## BiSbSe₃ (space group P2/m)
SCAN+rVV10 results
energy relative to the composition-weighted average of Bi₂Se₃ and Sb₂Se₃ in their R3̄m forms: 1.086 meV atom⁻¹